Formula	Symmetry	System	Functional	Remark	A_iso(²⁹Si) [MHz]	Anisotropic ²⁹Si hyperfine constant b (A∥ = a + 2b) [MHz]
β-Si3N4	No. 176	Rh_i, charge +1, spin 1, about S6 symmetry, nucleus: Si with 4 N at 1.72 to 1.76 Å, 3.47 Å from the atom with the most spin, mean of 6 alike	HSE06	the isotropic part lacks core polarization	1.63	-0.31
Si	-	Pt_Si–S_Si pair, charge +1, spin 1/2, about C1 symmetry, nucleus: Si with 4 Si at 2.35 to 2.37 Å, 5.97 Å from the atom with the most spin	r2SCAN on HSE06 geometries	the isotropic part lacks core polarization	-24.3	-3.17
4H-SiC	-	P on the Si site adjacent to vanadium on the Si site, 4H polytype, charge +1, spin 1/2, on the quasi-cubic site of Si and the quasi-cubic site of Si, about C1 symmetry, nucleus: Si with 4 C at 1.87 to 1.89 Å, 3.1 Å from the atom with the most spin	HSE06	the isotropic part lacks core polarization	-25.1	-1.99